v2-sregTM predicts that the (110) surface of Y2RuNi (P4/mmm) (11.9 Å thick) (remark: doubtful) has a density of states N(E) averaged over approximately E_F ± 0.2 eV of 0.723 states/eV per atom.

GAM predicts that K2PbW2O8 (R-3m) has an E_f of -1.8 eV/atom.